Computed values

formula  space group  case  functional  remark  result
Ca3PI3  I4132, #214  Se on the I site, 1 in 12  GGA-PBEsol  -  total spin magnetic moment of the cell 0.969 μ_B; maximum local spin moment 0.121 μ_B
AlGaO3  Cm, #8  Ge on the Al site (4-fold site), 25% Ge  GGA-PBE  doubtful: the moment doesn't fit the electron count, so bands are partly filled on this k-mesh  total spin magnetic moment of the cell 0.531 μ_B; maximum local spin moment 0.155 μ_B
NbTaO5  C2/m, #12  neutral Ta monovacancy, 28-atom cell  r2SCAN+rVV10  -  total spin magnetic moment of the cell 5 μ_B; maximum local spin moment 0.714 μ_B
ordered Ge0.9Si0.1  Cm, #8  neutral Ge monovacancy (site 6 of 9), 30-atom cell  r²SCAN  doubtful  total spin magnetic moment of the cell 0.222 μ_B; maximum local spin moment 0.024 μ_B
GeSi2N4  P21/m, #11  O on the N site (site 2 of 4), 1 in 16  GGA-PBEsol  -  total spin magnetic moment of the cell 1 μ_B; maximum local spin moment 0.121 μ_B
Ga2MgO4  I41/amd, #141  Cu on the Mg site, 1 in 4  GGA-PBEsol  -  total spin magnetic moment of the cell 1 μ_B; maximum local spin moment 0.603 μ_B
MgAl2S2Se2  R-3m  Cu substituting for Mg, under -2.4% of biaxial strain in the (0001) plane (on the ordered crystal's own axes), 1 in 4  PBE+D3(BJ)  doubtful: the moment doesn't fit the electron count, so bands are partly filled on this k-mesh  total spin magnetic moment of the cell 0.779 μ_B; maximum local spin moment 0.290 μ_B
CdCl2-type NiCl2  R-3m, #166  Se on the Cl site, under -2% of biaxial strain in the (0001) plane, 12.5% Se  r2SCANh  -  total spin magnetic moment of the cell 7 μ_B; maximum local spin moment 1.606 μ_B
HfZrTi2O8  Imm2  Al substituting for Ti (site 2 of 2), 25% Al  HSE  doubtful  total spin magnetic moment of the cell 0.999 μ_B
sphalerite (ZnS)  -  Ag on the Zn site, 25% Ag  WC  doubtful  total spin magnetic moment of the cell 0.292 μ_B; maximum local spin moment 0.065 μ_B
AlGa2N3  Cm, #8  Mg on the Al site (site 2 of 2), 16.7% Mg  GGA-PBEsol  doubtful  total spin magnetic moment of the cell 0.366 μ_B; maximum local spin moment 0.038 μ_B
FeAl2O4  Fd-3m  Bi substituting for Fe, 1 in 4  r²SCAN  -  total spin magnetic moment of the cell 3.541 μ_B; maximum local spin moment 3.027 μ_B
NaI  Fm-3m, #225  neutral I monovacancy, 32-atom cell  r²SCAN  -  total spin magnetic moment of the cell 1 μ_B; maximum local spin moment 0.021 μ_B
Ga2AlAs2Sb  Imm2  neutral Ga vacancy (next to 4 As), 30-atom cell  GGA-PBEsol  doubtful: the moment doesn't fit the electron count, so bands are partly filled on this k-mesh  total spin magnetic moment of the cell 0.709 μ_B; maximum local spin moment 0.074 μ_B
ordered GaTe0.25S0.25Se0.5  P3m1, #156  I on the S site, 1 in 4  r2SCAN+D3(BJ)-ATM  doubtful  total spin magnetic moment of the cell 0.111 μ_B; maximum local spin moment 0.005 μ_B
HfGeO4  C2/c, #15  vanadium on the Hf site, 1 in 4  GGA-PBE  doubtful  total spin magnetic moment of the cell 1 μ_B
ordered MoS1.5Te0.5  P3m1, #156  neutral Mo antisite on the Te site, 24-atom cell  rVV10  -  total spin magnetic moment of the cell 2 μ_B; maximum local spin moment 1.266 μ_B
Co4NbTi  F-43m, #216  Ni on the Co site, 1 in 16  GGA-PBE  doubtful  total spin magnetic moment of the cell 5.818 μ_B
alpha-FeBiO3  -  neutral Bi antisite on the Fe site, 30-atom cell  GGA-PBE  -  total spin magnetic moment of the cell 5 μ_B; maximum local spin moment 3.556 μ_B
ordered PbHf0.5Ti0.5O3  I4mm, #107  Cu on the Pb site, 1 in 8  GGA-PBE  -  total spin magnetic moment of the cell 1 μ_B; maximum local spin moment 0.548 μ_B
Mg2Zn2SSe3  P3m1  Al substituting for Zn (next to 4 Se), 25% Al  GGA-PBEsol  doubtful  total spin magnetic moment of the cell 0.218 μ_B; maximum local spin moment 0.027 μ_B
alpha-quartz BeF2  P3121  S substituting for F, 1 in 18  GGA-PBE  -  total spin magnetic moment of the cell 1 μ_B; maximum local spin moment 0.456 μ_B
ordered W0.5Mo0.5S1.5Te0.5  P3m1, #156  Cl on the S site (site 1 of 3), 16.7% Cl  DFT-LDA  doubtful  total spin magnetic moment of the cell 0.000 μ_B; maximum local spin moment 0.000 μ_B
VAlO4  P63mc, #186  Zn on the Al site, 1 in 6  GGA-PBE  -  total spin magnetic moment of the cell 1.004 μ_B; maximum local spin moment 0.064 μ_B
La3YO6  Pm  F substituting for O (site 6 of 6), 8.33% F  DFT-LDA  doubtful  total spin magnetic moment of the cell 0.000 μ_B; maximum local spin moment 0.000 μ_B
S  P3221, #154  substitutional Sb dopant, 1 in 27  r²SCAN  -  total spin magnetic moment of the cell 1 μ_B; maximum local spin moment 0.338 μ_B
ZrLi2TeO6  R3, #146  neutral Zr monovacancy, 40-atom cell  r²SCAN  -  total spin magnetic moment of the cell 4 μ_B; maximum local spin moment 0.579 μ_B
LaBa2SbO6  R-3, #148  P on the O site, 1 in 24  revPBE  -  total spin magnetic moment of the cell 1 μ_B; maximum local spin moment 0.671 μ_B
In2Al2PAs3  R3m  Ge substituting for Al (site 2 of 2), 1 in 8  r²SCAN  doubtful  total spin magnetic moment of the cell 0.334 μ_B; maximum local spin moment 0.060 μ_B
GeSi5N8  I-4  O substituting for N (next to 1 Ge and 2 Si), 1 in 16  r²SCAN  -  total spin magnetic moment of the cell 1 μ_B; maximum local spin moment 0.244 μ_B
ordered Mg0.5Zn0.5O  R-3m, #166  neutral Zn monovacancy, 28-atom cell  DFT-LDA  doubtful: the moment doesn't fit the electron count, so bands are partly filled on this k-mesh  total spin magnetic moment of the cell 1.503 μ_B; maximum local spin moment 0.074 μ_B
HfCaO2F2  R3m, #160  neutral Ca monovacancy, 24-atom cell  GGA-PBEsol  -  total spin magnetic moment of the cell 2 μ_B; maximum local spin moment 0.311 μ_B